DFT results

Q: What does HSE06 give for antimony substituting for magnesium in Mg2TeO5 (C2/c) (1 in 12)?
A: The theoretical maximum gap around the Fermi energy is 1.488 eV, the theoretical HOMO-LUMO gap is 1.459 eV, the net spin magnetic moment per cell is 1 μ_B and the maximum local spin moment is 0.195 μ_B.

Q: What does HSE12 give for Be3Cd12As2Se13 (I-4) (far pair)?
A: The theoretical maximum gap around the Fermi energy is 1.201 eV, the theoretical HOMO-LUMO gap is 0.421 eV, the net spin magnetic moment per cell is 2 μ_B and the maximum local spin moment is 0.365 μ_B.

Q: What does r²SCAN+rVV10 give for indium substituting for strontium in cubic double perovskite strontium aluminum tantalate (25% In) (remark: doubtful)?
A: The theoretical maximum gap around the Fermi energy is 1.208 eV.

Q: What does HSE06 give for Cd2Zn5S6Se (R3m)?
A: The theoretical maximum gap around the Fermi energy is 1.777 eV and the theoretical HOMO-LUMO gap is 1.777 eV.

Task: estimate the HSE06 result for NbOBrI2 (C2/m).
Answer: theoretical maximum gap around the Fermi energy 1.379 eV and theoretical HOMO-LUMO gap 1.379 eV

Task: estimate the HSE06 result for the neutral hydrogen interstitial in In8P5As2Sb (Amm2) (32-atom cell).
Answer: theoretical maximum gap around the Fermi energy 0.659 eV and theoretical HOMO-LUMO gap 0.000 eV

Q: What does HSE06 give for AgIn4AlTe8 (P-42m)?
A: The theoretical maximum gap around the Fermi energy is 1.168 eV and the theoretical HOMO-LUMO gap is 1.168 eV.

Q: What does GW (G0W0@HSE06) give for antimony substituting for silicon in orthorhombic bismuth metasilicate (Cmc21) (1 in 4) (remark: doubtful)?
A: The theoretical maximum gap around the Fermi energy is 2.019 eV.

Task: estimate the HSE06 result for calcium substituting for zirconium in lanthanum zirconate pyrochlore (1 in 8).
Answer: theoretical maximum gap around the Fermi energy 4.747 eV, theoretical HOMO-LUMO gap 0.000 eV, net spin magnetic moment per cell 2 μ_B and maximum local spin moment 0.234 μ_B

Q: What does r2SCAN give for S substituting for O (next to 1 Fe) in K2NaFeO3 (Cmme) (1 in 12)?
A: The theoretical maximum gap around the Fermi energy is 2.347 eV and the theoretical HOMO-LUMO gap is 2.347 eV.

Task: estimate the r²SCAN+D3(BJ) result for a neutral Si-on-Ge antisite in Zn2GeSiN4 (Pm) (32-atom cell).
Answer: theoretical maximum gap around the Fermi energy 1.310 eV and theoretical HOMO-LUMO gap 1.310 eV

Task: estimate the B3PW91 result for CdZnSiO4 (Cm).
Answer: theoretical maximum gap around the Fermi energy 3.400 eV and theoretical HOMO-LUMO gap 3.400 eV

Task: estimate the CAM-B3LYP result for Ga substituting for C in NaHCN2 (Pbcm) (1 in 8).
Answer: theoretical maximum gap around the Fermi energy 5.509 eV, theoretical HOMO-LUMO gap 5.509 eV, net spin magnetic moment per cell 1 μ_B and maximum local spin moment 0.635 μ_B

Task: estimate the HSE06 result for Na2LaSbTe4 (P2/m).
Answer: theoretical maximum gap around the Fermi energy 1.351 eV and theoretical HOMO-LUMO gap 1.351 eV

Q: What does HSE12s give for cadmium substituting for gallium (site 1 of 2) in ScIn2Ga2N5 (R3m) (1 in 6)?
A: The theoretical maximum gap around the Fermi energy is 0.868 eV, the theoretical HOMO-LUMO gap is 0.378 eV, the net spin magnetic moment per cell is 1 μ_B and the maximum local spin moment is 0.496 μ_B.

Q: What does HSE06 give for iron substituting for sulfur (site 4 of 8) in AsS2 (P21) (1 in 16)?
A: The theoretical maximum gap around the Fermi energy is 1.153 eV, the theoretical HOMO-LUMO gap is 1.153 eV, the net spin magnetic moment per cell is 2 μ_B and the maximum local spin moment is 2.692 μ_B.